{"compound": "MgF2(110)", "system": "reaction Mg* + 2 F* + 2 Zn(C2H5)2(g) → Mg vacancy + Mg(C2H5)2(g) + 2 ZnF(C2H5)(g) at a top Mg atom (originally bonded to 5 F), 1.58 nm² cell", "method": "HSE06-D3(BJ)//r2SCAN+rVV10", "remark": "r2SCAN+rVV10 missed its lab check on which materials etch", "overall reaction energy per removed atom [eV]": 7.86}
{"compound": "GaF3(01-12) plus one GaF3 unit", "system": "reaction Ga* + 3 F* + 3 Si(CH3)3(OCH3)(g) → Ga(OCH3)3(g) + 3 SiF(CH3)3(g) at the added Ga atom (originally bonded to 6 F), 2.01 nm² slab cell", "method": "rev-vdW-DF2//r2SCAN+rVV10", "remark": "r2SCAN+rVV10 missed its lab check on which materials etch", "overall reaction energy per removed atom [eV]": 1.38}
{"compound": "Ni(s)", "space_group": "Fm-3m", "system": "etch reaction Ni(s) + 2 HCl(g) + TMEDA(g) → NiCl2(TMEDA)(g) + H2(g) (TMEDA = tetramethylethylenediamine)", "method": "rev-vdW-DF2//r2SCAN+rVV10", "remark": "only r2SCAN+rVV10 has a lab check's verdict", "overall reaction energy per removed atom [eV]": -0.54}
{"compound": "fluorinated α-Al2O3(0001), with 10.2 F per nm²", "system": "reaction Al* + 3 F* + N2H4(g) → Al vacancy + AlF3(N2H4)(g) at a top Al atom (originally bonded to 3 F and 3 O), in a rebuilt form of the surface, 1.37 nm² cell", "method": "ωB97M-V//r2SCAN+rVV10", "remark": "not checked against measurements; the surface has many rebuilt forms, and lower ones may exist", "overall reaction energy per removed atom [eV]": 2.85}
{"compound": "fluorinated MgO(111), with 13.1 F per nm²", "system": "reaction Mg* + 2 F* + Al(CH3)3(g) → Mg vacancy + MgF(CH3)(g) + AlF(CH3)2(g) at a top Mg atom (originally bonded to 3 O and 3 F), 1.22 nm² slab cell", "method": "RPBE//r2SCAN+rVV10", "remark": "r2SCAN+rVV10 missed its lab check on which materials etch", "overall reaction energy per removed atom [eV]": 4.96}
{"compound": "ZnF2(101) facet", "system": "reaction Zn* + 2 F* + Sn(acac)2(g) → Zn vacancy + ZnF(acac)(g) + SnF(acac)(g) at a top Zn atom (originally bonded to 5 F), 1.32 nm² slab cell", "method": "RPBE//r2SCAN+rVV10", "remark": "r2SCAN+rVV10 missed its lab check on which materials etch", "overall reaction energy per removed atom [eV]": 1.22}
{"compound": "pristine bixbyite Y2O3(111) surface", "system": "reaction Y* + 3 HCl(g) + en(g) → Y vacancy holding 3 H + YCl3(en)(g) (en = ethylenediamine) at a top Y atom (originally bonded to 5 O), 1.94 nm² slab cell", "method": "HSE06-D3(BJ)//r2SCAN+rVV10", "remark": "not checked against measurements", "overall reaction energy per removed atom [eV]": -2.58}
{"compound": "fluorinated bixbyite In2O3(111) with 3.4 F/nm²", "system": "reaction In* + 3 F* + 2 Si(CH3)3(OCH3)(g) → In vacancy + InF(OCH3)2(g) + 2 SiF(CH3)3(g) at a top In atom (originally bonded to 3 O and 3 F), 1.78 nm² slab cell", "method": "RPBE//r2SCAN+rVV10", "remark": "r2SCAN+rVV10 missed its lab check on which materials etch", "overall reaction energy per removed atom [eV]": 3.34}